First-principles data

Within r2SCAN with HSE06 band edges, F on the S site in MgZnS2 (magnesium zinc sulfide) (P-4m2) (in the growth that favours it most) is found to have a formation energy with the Fermi level at midgap of 0.86 eV.

Within HSE, the complex formed by N on the O site and a H interstitial defect in hexagonal La2O3 (remark: N_O–H_i(+5) may not be converged) is found to have a total magnetisation (charge state +5) of 1 μB.

the C7H6CuMo2N4O7(011) surface (P-1) (terminated by O (out of OH2), with 2 H (out of OH2) and N beneath) was studied in r2SCAN+rVV10, where its perpendicular relaxation of the outermost oxygen atoms away from the slab's central plane equals 0.15 Å.

N on the O site in Y3IrO6 (yttrium iridium oxide) (R-3) (site 18f at 0.03 0.2 0.89) was studied in r2SCAN with HSE06 band edges (remark: further charges may be stable), where its (-1/0) defect level above the top of the valence band equals 0.94 eV and its (-1/0) defect level below the bottom of the conduction band equals 2.91 eV.